First-principles data

PBEsol run on V2ScLaO8 [No. 119] finished: Voigt–Reuss–Hill shear modulus = 41.99 GPa, Hill-averaged Young's modulus = 113.5 GPa, highest Γ-point phonon frequency of the simulation cell = 892.0 cm^-1, mixing enthalpy with respect to I41/amd LaVO4 and I41/amd ScVO4 = 60.66 meV per atom, Poisson's ratio (Hill) = 0.352, aggregate compressional wave velocity VP = 6.524 km/s
BLYP run on Fe2Ni [Pnma], (100) surface, 10.0 Å film (remark: doubtful: it includes the strain energy of another functional's geometry) finished: surface formation energy = 1.91 J m⁻²
r2SCAN run on Au2CaSr2 [No. 127], substitutional Ta impurity at the Ca site, 1 of 6 replaced finished: ΔE_sub = 3.46 eV
HSEsol run on As5P [No. 39], two-dimensional crystal, 2-layer stack finished: theoretical minimum direct band gap = 0.708 eV
PBEsol run on MoRb2O2S2 [No. 15], substitutional W impurity at the Mo site, 1 of 4 replaced (remark: doubtful: two programs disagree under PBEsol) finished: ΔE_sub = -0.42 eV
PBEsol run on AuSn [Pnma], (010) surface, 10.7 Å film finished: surface formation energy = 0.73 J m⁻²
mBEEF run on YTaCo4B4 [P4/mmm] finished: density of states N(E) averaged over approximately EF ± 0.4 eV = 0.462 states/eV per atom
r2SCAN run on W2S2SeTe [P3m1], neutral S vacancy (site 2 of 4), 36-atom cell, from the pure elements (remark: doubtful: it includes the strain energy of another functional's geometry) finished: E_form = 3.69 eV
PBEsol run on Ca4AgAu2Bi [R-3m] finished: bulk elastic modulus = 38 GPa
PBEsol run on Y2Ir2O7 (yttrium iridate) [No. 227], substitutional Cl impurity at the O site (next to 2 Ir), 1 of 28 replaced finished: density of states N(E) averaged over approximately EF ± 0.4 eV = 0.416 states/eV per atom
PBEsol run on CoNb3 [No. 223], substitutional Ir impurity at the Co site, 1 of 8 replaced finished: density of states N(E) averaged over approximately EF ± 0.4 eV = 1.020 states/eV per atom
HISS run on Sc3ZnN [Cmcm], (110) surface, 9.4 Å film finished: work function = 3.18 eV